Computed values

* Ca$_{2}$BiRhO$_{6}$ (P2$_{1}$/c): r2SCAN occupation n_2p per O atom 5.1, barycentre of the filled part of the O 2p band referenced to the valence band edge E$_{v}$ -3.48 eV
* AgGaOS (P21/c): r2SCAN energy offset between the first and second valence bands 0.00 eV
* Rb3Sb2Br9 (P-3m1): r²SCAN with spin–orbit coupling valence-band spin-splitting energy 0.00 meV, VB spin-splitting coefficient α 0.00 eV Å, energy separation of the spin-split conduction bands 0.00 meV, spin-splitting strength α in the conduction band 0.00 eV Å
* Tl$_{2}$PdF$_{5}$ (P4/mmm): r2SCAN electron DOS effective mass 1.7 m_0, electron effective density of states (Nc) at room temperature 5.7e+19 cm^-3, energy of the next same-spin conduction band above the lowest conduction band 0.10 eV, effective mass of a hole (m*$_{h}$) 0.53 m_0, m$_{h}$* (DOS) 6.6 m_0, valence-band effective DOS at room temperature 4.3e+20 cm^-3
* Zr$_{2}$TaZn (Pmmm): r2SCAN CIELAB lightness 79, a* (CIELAB colour) 4, CIELAB b* (+ yellow, − blue) 1, C* 4
* Ca(N$_{3}$)$_{2}$·2H$_{2}$O (P2$_{1}$/c): r²SCAN+rVV10 average Bader volume of Ca 12.1 Å3, average Bader volume of O 15.8 Å3, average Bader volume of N 12.9 Å3, average Bader volume of H 1.7 Å3
* Nb3SeI3Br4 (P3m1): r²SCAN+rVV10 average Bader volume of Nb 14.7 Å3, average Bader volume of Se 27.9 Å3, average Bader volume of I 37.9 Å3, average Bader volume of Br 31.4 Å3
* MgPd5As (P4/mmm): r2SCAN modulus of rigidity (G) 58.2 GPa, E-modulus 155 GPa, ν 0.33, ρ$_{calc}$ 9.52 g/cc, hydrostatic bulk modulus 149 GPa, universal anisotropic index 0.36